Calculated properties

Zr3Au2Zn4 in C2/m by DFT-PBEsol -> Debye temperature from elastic constants 305.5 K
AuFr₅Br₄ in Fmmm, orthorhombic, sulfur atom occupying a bromine lattice site (site 2 of 2), 1 in 12 by DFT (r2SCAN) -> net magnetic moment of the simulation cell (spin only) 1 μB
(100)-oriented MoWVGe₆ surface in Fmm2, orthorhombic, 7.0 Å film by MS0 (remark: doubtful: it includes the strain energy of another functional's geometry) -> surface energy γ 1.85 J/m^2
Rb2TiCl4Br2 in I4/mmm, (100) surface, 7.1 Å film by DFT (r2SCAN) -> ionization potential (IP) 7.08 eV